[TPSS] ZrTaTiWC4 [Cm] (remark: doubtful: it includes the strain energy of another functional's geometry): ΔH_mix relative to ZrTi2WC4 (C2/m) and ZrTa2WC4 (C2/m) = -12.64 meV per atom